Calculated properties

Mg₂Zn₂S₃O (Cm) | GGA-PBEsol | highest phonon frequency at q = 0 for the cell used in the calculation 538.8 cm-1 | excess enthalpy over a mechanical mixture of Cm MgZnS₂ and Cm MgZnO₂ 66.46 meV per atom
LaNi₃Cu₂ (P6/mmm), -2.4% biaxial strain in the (0001) plane | MS-B86bl | calculated electronic band gap 0.00 eV; vs experiment: unstrained LaNi3Cu2 (Haucke compound, P6/mmm): band gap = 0 eV (a metal, no gap)
Ta₄CuNi₂ (Cmmm) | EAM (force field) (remark: without LO-TO splitting) | ω_max(Γ) 332 cm-1
Ru₃ZnAl₄ (Pmmm) | GGA-PBEsol | elastic Debye temperature θ_D 455.1 K
N₂Te₃O₂ (C2/c) | GGA-PBEsol (remark: doubtful) | D(E) averaged from about 0.4 eV below to about 0.4 eV above E_F 0.206 states/eV per atom
InVO4 (I41/a), on the lattice of ScVO4 | vdW-DF3-opt1 | lowest optical phonon frequency at Γ (imaginary shown as negative) 139.2 cm-1
Ba₂SnS₄ (P2₁/m) | r²SCAN | hole effective mass m_h* harmonically averaged over directions 0.657 m_0 | highest phonon frequency at q = 0 for the cell used in the calculation 373.4 cm-1
ordered Mn₂RuAl₁.₅Ga₁.₅ (I4/mmm) | r²SCAN | D(E) averaged from about 0.4 eV below to about 0.4 eV above E_F 0.457 states/eV per atom | spin polarization near the Fermi level -27.43 % | highest phonon frequency at q = 0 for the cell used in the calculation 342.0 cm-1 | largest local spin magnetic moment μ_spin 3.276 Bohr magnetons